Simulation summary

clean (100) surface of TiN, reaction SiMe3(NEt2) → C7H18NSi* + H* (by C-H scission, on the surface's metal atoms; SiMe3(NEt2) = (diethylamino)trimethylsilane), 1.16 nm² supercell | r2SCAN+rVV10 | Bader charge of the reacting Ti atom at the transition state 1.86 e | Bader charge of the reacting C atom at the transition state -1.08 e | Bader charge of the reacting H atom at the transition state -0.19 e